DFT results

optB88-vdW//rev-vdW-DF2 predicts that CCHCC adsorbed on Al/Cu-terminated θ-CuAl2(101) (remark: the same calculation in rev-vdW-DF2 missed its lab check) has a ΔE_form (ref. CH4(g) and H2(g)) of 6.99 eV.
r2SCAN on r2SCAN+rVV10 geometries predicts that a surface O atom (bonded to H and Si, and to Al of the adsorbate; donating an H bond to O; level with the adsorbate-free surface's top heavy atom) beside intact adsorbed Al(iPr)3 on low-cristobalite SiO2 (101) facet terminated by single silanols at 4.9/nm² (surface coverage 0.61 nm⁻²) has a ground-state Bader charge of O of -1.55 e and an O Bader charge (core-hole state, incl. hole charge) of -0.94 e.
RPBE on rescaled r2SCAN geometries gives an extra S atom in amorphous Ru50Ta50 (in one cell, at the most stable site, with nearby atoms Ta 2.38, Ru 2.39, Ta 2.40, Ta 2.54, Ta 2.57, Ru 2.58, Ta 2.74, Ta 2.85 Å away, without zero-point energy) (remark: not checked against measurements; a learned potential made the glass) a dissolution energy per atom from gaseous triplet S2 at the most stable site of -1.67 eV.
r2SCAN ΔSCF on HSE06 geometries gives an O atom (bonded to 2 Si at 1.61 to 1.62 Å with an angle of 153°; 2.5 Å from the defect's centre; 4.9 Å into the amorphous SiO2 from the other interface) at an O vacancy (charge 0; 5.5 Å into the amorphous SiO2 from the interface) in a stack of SiO2 layer on the (110) surface of silicon (remark: atoms' shifts narrowly missed their lab check; one small model of the interface) an oxygen 1s binding energy minus its average over the interior of the amorphous SiO2 lacking the defect of -0.10 eV.